First-principles data

According to PBEsol, the band of the O-H stretch of weakly hydrogen-bonded OH bonded to Si (2 modes per cell) at the reacting site after the step O-SiMe3* + ZrCl4 → O-ZrCl3* + SiMe3Cl (earlier: SiMe3(NMe2) binds at O-H and loses NMe2 as HNMe2) on α-cristobalite SiO2(101) slab bearing 4.9 single silanols (≡Si-OH) per square nanometer of surface (cell covering 1.6 square nanometres) (remark: not checked against measurements; the product may have lower forms; rough, from few k-points) has a total in-plane IR intensity per cell (both components added) of 660 km/mol.

According to r2SCAN+rVV10, a C atom (in C2H6N; bonded to 3 H and N; one of 2 alike) of reacted Ta(NMe2)5 (split into C8H24FN4Ta (with F from the slab, with no bond to the surface) and C2H6N (on Si)) on Si(100)-(2×1), with one F on each dimer atom (coverage 0.85 per nm²) (remark: other products may be lower) has a shortest C-H bond distance of 1.09 Å, a largest bond length d(C–H) of 1.10 Å, a r(C-N) of 1.45 Å and a vertical distance above the highest heavy atom of the adsorbate-free surface of 1.3 Å.

At the harmonic transition-state theory on RPBE//rev-vdW-DF2 level, the surface step Al(acac)(CH3)2* → Al(CH3)2* + acac* on the copper (111) surface (acac: acetylacetonate) (remark: DFT didn't follow the whole path) shows a log10 of the reverse reaction rate per site in s⁻¹ at unit coverages and 300 °C of 10.8 and a log10 of the reaction probability per gas-surface collision at 300 °C of -25.7.

At the r2SCAN level, an O atom (bonded to 2 Ga and 1 Zn; 3.95 Å from the defect) at interstitial H (charge -1; as H on metal; nearest metals Ga at 1.6 Å, Ga at 2.7 Å, Ga at 3.2 Å, Ga at 3.2 Å and Zn at 3.4 Å) in amorphous gallium zinc oxide with an atomic Ga:Zn ratio of 5:1 (remark: not checked against measurements; a learned potential made the glass; usually not the lowest form at this charge; includes a lasting rearrangement of the glass; without the cell's charged background, about 0.2 eV higher per unit of positive charge; with the core hole its sign may differ) shows an O 1s binding energy shift without final-state effects, relative to the O average in the defect-free film of 0.09 eV and an initial-state O 1s core-level binding energy shift relative to the same atom in the defect-free structure of -0.10 eV.

At the PBEsol on HSE06 geometries level, the niobium–indium complex (Nb(Sn)–In(Sn)) in rutile tin dioxide (charge +1, spin 1/2, about Cs symmetry, nucleus: Sn with 6 O at 2.01 to 2.18 Å, 2.18 Å from the atom with the most spin) (remark: the isotropic part lacks core polarization) shows a ¹¹⁹Sn isotropic hyperfine parameter of 125 MHz and an anisotropic ¹¹⁹Sn hyperfine coupling constant b (A∥ = a + 2b) of 3.14 MHz.

At the r2SCAN+rVV10 level, a Hf atom (bonded to 4 N, and to 2 N of the surface) of intact adsorbed Hf(NMe2)4 on β-Si3N4(10-10) surface with 4.5 NH2 and 4.5 NH groups per nm² (0.76 nm⁻² coverage) shows a shortest Hf-N bond distance of 2.08 Å, a largest bond length d(Hf–N) of 2.18 Å, a Hf(adsorbate)-N(surface) bond distance of 2.40 Å and a vertical distance above the highest heavy atom of the adsorbate-free surface of 1.8 Å.

According to r2SCAN ΔSCF, a Ga atom (neighbours O at 1.85, 1.85 and 1.87 Å; H at 1.54 Å; nearest metal Ga at 3.04 Å; 1.54 Å from the defect) at an O vacancy holding one H (charge -1; as H on metal; the missing O was bonded to 1 In and 2 Ga; nearest metals Ga at 1.6 Å, Ga at 2.0 Å, In at 2.2 Å, Ga at 3.3 Å and Ga at 3.3 Å) in amorphous indium gallium oxide with an atomic In:Ga ratio of 1:5 (remark: not checked against measurements; a learned potential made the glass; metals trap two of the electrons, and in HSE06 such forms are almost never as stable as charge +1; without the cell's charged background, about 0.2 eV higher per unit of positive charge) has a Ga 2p core-level binding energy shift relative to the Ga average in the defect-free film of -0.64 eV.

At the r2SCAN level, Mn on Ga's site at the perfect screw dislocation in GaAs (F-43m) (Burgers vector 1/2⟨110⟩, line along ⟨110⟩, core structure: glide set, reconstructed with a double period, one defect per 16.0 Å of line) (remark: not checked against measurements) shows a Fermi level above the bulk VBM at which the defect at the core changes between charge states 0 and -1 of 0.32 eV and a 0/-1 charge-state transition energy in the bulk crystal, away from the dislocation, referenced to the bulk valence band edge of 0.11 eV.

At the HSE06 level, hydrogen interstitial close to the amorphous HfO2/amorphous Al2O3 interface (2.7 Å deep in the amorphous HfO2 measured from interface #1, number of bonds: 1 to O for charge +1 e, 2 to Hf for charge -1 e) (remark: one site in one model; a metastable level; the H stays a proton, with its electrons on the stack's own atoms; this method missed its lab check; includes rebonding) shows a vertical charge transition level above the VBM of amorphous HfO2 (charge 0 → -1) of 5.67 eV, a Franck-Condon relaxation energy in charge state -1 after the vertical transition from 0 of 3.44 eV, a vertical charge transition level above the VBM of amorphous HfO2 (charge -1 → 0) of -0.01 eV, a Franck-Condon relaxation energy in charge state 0 after the vertical transition from -1 of 2.24 eV and a total mass-weighted displacement, 0/-1 of 7.3 amu^½ Å.

According to HSE06-D3(BJ)//r2SCAN+rVV10, the reaction CoCp(CO)2 → Co(C5H5)(CO)* + CO (neutral ligand's displacement) on hydroxylated monoclinic HfO2(-111) surface with terminal and bridging OH densities of 2.3 and 2.3 nm⁻², respectively (cell cross-section 1.31 nm² parallel to the surface) (remark: not checked against measurements; a spin crossing wasn't calculated; the barrier may be largely the molecule's release from another site) has an energetic span of the reaction path, desorption included (largest rise from any state to a later one) of 1.57 eV.

According to RPBE//r2SCAN+rVV10, the reaction O-Ti(OtBu)3* + H2O → O-Ti(OH)(OtBu)2* + tBuOH (co-reactant's ligand exchange; following O-H* + Ti(OtBu)4 → O-Ti(OtBu)3* + tBuOH; the grafted Ti is bonded to one O and one OH of the surface) on hydroxylated anatase TiO2(001), with 4.7 terminal OH per nm² (1.28 nm² cell) (remark: r2SCAN+rVV10 missed its lab check on barriers) has an activation energy with respect to the adsorbed reactant of 0.77 eV, a ΔE_TS with reactants at infinite separation as reference of 0.32 eV and a reverse activation energy from the adsorbed products of -0.01 eV.

According to HSE06 (partly with r2SCAN force constants) + T-matrix, Na on C's site in 4H-SiC (P63mc) (4H polytype, hexagonal (h) C site, charge +3, Na relaxed off the site, like an interstitial beside a vacancy) (remark: not checked against measurements; the defect's scattering is probably a little low; a charged defect's resonance can depend on the cell's size; from a small supercell, whose images affect the defect strongly) has a minimum resonant phonon-scattering frequency, sharp or broad, from the phase shifts δ(ω) of 2.9 THz.

According to PBEsol, a lone Pt adatom on stepped Zr(0001) at the B step (triangular microfacet) (remark: the same calculation in r2SCAN+rVV10 missed its lab check on barriers) has an activation energy for adatom hopping on the upper terrace of 0.283 eV, a step-edge diffusion barrier (hopping along the step's foot) of 0.126 eV, an energy barrier for an adatom at the upper step edge to hop down to the lower terrace of 1.493 eV, an ESB for a descending hop (descent transition state relative to terrace transition state) of 1.241 eV, a push-out barrier for step descent, from the upper edge of 0.341 eV and a step-edge (Ehrlich–Schwoebel) barrier for interlayer exchange, descent saddle minus terrace saddle of 0.088 eV.

At the collision-limit rate theory on PW6B95-D3(BJ)//ωB97X-D3(BJ) level, the gas-phase ligand exchange NiH(tmeda)Cl + SiH4 → NiH2(tmeda) + SiH3Cl (tmeda: tetramethylethylenediamine) (remark: not checked against measurements; no saddle was found, and the real rate may be far lower; a ground state's spin is unsure; needs a change of spin, so may be far slower; a second search found a slower path, over a saddle) shows a log₁₀ k_∞ at 100 °C (upper limit, triplet PES, k_∞ in cm³ molec⁻¹ s⁻¹) of -18.6, a log₁₀ k_∞ at 200 °C (upper limit, triplet PES, k_∞ in cm³ molec⁻¹ s⁻¹) of -16.7, a log₁₀ k_∞ at 300 °C (upper limit, triplet PES, k_∞ in cm³ molec⁻¹ s⁻¹) of -15.4 and a log₁₀ k_∞ at 400 °C (upper limit, triplet PES, k_∞ in cm³ molec⁻¹ s⁻¹) of -14.5.

At the HSE06 on r2SCAN+rVV10 geometries level, polar orthorhombic (Pca21) ZrO2 with Ca on 6.25% of the cation sites and compensating vacancies on 3.12% of the O sites (polar-phase (001) in-plane lattice, ε_∥ = 0%, this phase in its lowest-energy epitaxial orientation, single quasirandom Zr30Ca2O62 supercell) (remark: not checked against measurements; the polar phase is strongly distorted; the best-oriented polar phase is strongly distorted) shows a highest occupied state relative to that of the polar Pca2_1 film (anion alignment) of 0.00 eV and a CBM relative to the polar Pca21 film's CBM, anion-aligned of 0.00 eV.

According to r2SCAN, an Cl atom replacing Mo at the coincident-lattice interface between tetragonal MoSi2(110) and the (0001) face of Ru (1 solute per 1.24 nm², 7:19 surface unit cell match, twist angle 4.2°, Ru strain 1.6% and 1.3%) (remark: not checked against measurements; an idealized interface, with no sites tried inside the Ru; the conductor would break within itself first) has a surface segregation energy (bulk MoSi2 substitutional site → Ru fracture face, negative if segregation is favored) of -7.60 eV.

At the r2SCAN ΔSCF on r2SCAN+rVV10 geometries level, a C atom (in CHO2; bonded to H and 2 O) of reacted HCOOH (split into CHO2 (on In) and H (on O)) on fluorinated bixbyite In2O3(111) with a bridging fluorine density of 3.4 × 10¹⁴ cm⁻² (0.56 nm⁻² coverage) (remark: not checked against measurements; other products may be lower) shows a ΔBE_i(C 1s) vs. gas-phase HCOOH, C bonded to H and 2 O of 0.60 eV.

At the CCSD(T)//ωB97X-D3(BJ) level, the protonolysis reaction RhCl3 + HN(CH3)2 → Rh(N(CH3)2)Cl2 + HCl in the gas phase (remark: the same calculation in ωB97M-V missed its lab check on activation energies; the saddle lies below the separated products; a ground state's spin is unsure; its basis overbinds saddles with such heavy atoms, so the barrier is probably too low) shows a H(TS) − H(separated reactants) at 298 K on the singlet (S = 0) surface of -67.1 kJ mol⁻¹.

According to ωB97M-V/SMD//B3LYP-D4 with no outer waters, the aqueous conversion of [Pb(C6H4O7)(H2O)]²⁻ (distorted seesaw, singlet, ligand bound by 1 alcohol O and 2 carboxyl O) to [Pb(C6H5O7)(OH)(H2O)]²⁻ (square pyramidal, singlet, ligand bound by 1 alcohol OH and 2 carboxyl O, protonated at coordinated alcohol O) (balanced by liquid water; ligand, in any protonation state: citrate) (remark: not checked against measurements) has a standard Gibbs free energy change at 25 °C of 22.4 kJ mol⁻¹.

According to r2SCAN+rVV10, the reaction SiH3Cl(g) → SiH3* + Cl* (dissociative adsorption; SiH3 goes to the Ge atom and Cl to the Sn atom) at neighbouring atoms of two dimers in one row (bare Ge and bare Sn) on otherwise hydrogen-terminated Ge(001) 2x1 surface (cell cross-section 2.56 nm² parallel to the surface) has a transition-state interatomic distance of the Si–Ge bond made in the reaction of 2.73 Å, a transition-state interatomic distance of the Cl–Sn bond made in the reaction of 2.70 Å, a R(Si-Cl) in the transition-state geometry, bond broken of 2.28 Å and a lower bound on the magnitude of the imaginary frequency at the transition state of 203 cm-1.

According to ωB97X-D3(BJ), the TS for the homogeneous vapor-phase exchange of ligands that converts MoBr4 and SiH2I2 into MoBr3I and SiH2BrI (triplet pathway) has a length of the forming Si–Br bond of 2.46 Å and a Mayer bond index for the forming Si-Br bond of 0.71.

At the RPBE level, Ru substituting for Ni at the Σ5 (310)[001] symmetric tilt grain boundary in fluorite NiSi2 (one solute atom per 0.92 nm²) (remark: not checked against measurements; the fracture surfaces are metastable; the cut leaves faces that lie above the crystal's plain ones) shows a ΔW_sep per solute atom (Rice-Wang), as-cleaved solute site, negative for embrittlement of 0.88 eV.

At the optB88-vdW on rev-vdW-DF2 geometries level, an ordered monolayer of the thiol C6H6S (R-SH → RS* + ½ H2, R = phenyl) on bare CoSi2(111), ending in a Si-Co-Si trilayer (molecular coverage 3.28 nm⁻², 2 per periodic cell) (remark: not checked against measurements) shows a reaction energy per molecule relative to the uncoated surface and gas-phase molecules (negative = favorable) of -1.64 eV.

According to ωB97M-V//ωB97X-D3(BJ), the post-reaction complex of the ligand exchange HfH2(CH3O)2 + SiH4 → HfH3(CH3O) + SiH3OCH3 in the gas phase (spin-zero state) (remark: not checked against measurements) has a H_rel (298 K, separated reactants as zero) of 35.1 kJ mol⁻¹.